DFT-PBE predicts that Ta2Nb2CN3 (space group P3m1) has a computed band gap of 0.0 eV. HSE06@PBE predicts that Mg2GeO2Se2 (space group Cm) (-4.5% uniaxial strain along [010], other dimensions held) has a computed band gap of 1.4 eV. GW (G0W0 from PBE) predicts that SnPtS4 (space group P-3m1) (-1% equibiaxial strain in (0001)) has a computed band gap of 1.3 eV. GW (G0W0 from PBE) predicts that InGaAl2P4 (space group P-4m2) has a computed band gap of 2.2 eV.